Simulation summary

- rhenium manganese boride (Re5MnB2) [Amm2], non-spin-polarized: r2SCAN meta-GGA volume 11.8 Å³ per atom
- AlSbO4 [P2_1/c]: GGA-PBE volume 10.7 Å³ per atom
- Cu2MgGeSe4 [Pmn21]: r2SCAN meta-GGA volume 22.6 Å³ per atom
- calcium magnesium bismuth iodide (CaMgBiI) [P-3m1]: r2SCAN+rVV10 volume 34.1 Å³ per atom
- thallium copper niobium sulfide (Tl2CuNbS4) [Fddd]: r2SCAN+rVV10 volume 25.3 Å³ per atom
- tungsten nickel silicide (W2Ni3Si) [R-3m]: r2SCAN meta-GGA volume 12.0 Å³ per atom
- CoCrGe2O6(OH)2 [P1]: r2SCAN meta-GGA volume 8.2 Å³ per atom
- lithium silver telluride (LiAg2Te) [Cmcm]: r2SCAN+rVV10 volume 21.3 Å³ per atom